Calculated properties

At the HSE06 on r2SCAN+rVV10 geometries level, a vacuum-separated Hf$_{0.5}$Zr$_{0.5}$O$_{2}$ (111) slab containing 2 cation planes and constructed from the non-centrosymmetric orthorhombic structure (space group Pca2_1) (polar axis: c, ordering: alternate Hf and Zr planes, cell area: 45 Å², adsorbed per face: 4 H$_{2}$O/cell, positive-to-negative face transfer: 1 H⁺/cell) (remark: not checked against measurements; some molecules are loosely bound and turn easily; sensitive to the arrangement of H) shows a vacuum level on the side the polarization points toward minus that on the opposite side of 1.07 eV and an IP − IP_bare (each from the bulk valence band edge and averaged over both faces) of -1.57 eV.
According to LDA on r2SCAN+rVV10 geometries, a vacuum-separated HfO$_{2}$ (101) slab containing 8 cation planes and constructed from the non-centrosymmetric orthorhombic structure (space group Pca2_1) (c as the polar axis, uptake of 5 H$_{2}$O per surface in a 36 Å² cell) (remark: not checked against measurements; it may have no barrier to the lower form; some molecules are loosely bound and turn easily; sensitive to the arrangement of H; only metastable) has a vacuum level on the side the polarization points toward minus that on the opposite side of -2.82 eV.
At the r2SCAN on r2SCAN+rVV10 geometries level, a vacuum-separated ZrO$_{2}$ (111) slab containing 4 cation planes and constructed from the non-centrosymmetric orthorhombic structure (space group Pca2_1) (polar direction c, 46 Å² surface cell with 1 H⁺ attached to the negative face and 1 OH⁻ to the positive face) (remark: not checked against measurements; sensitive to the arrangement of H) shows a vacuum level on the side the polarization points toward minus that on the opposite side of 0.34 eV.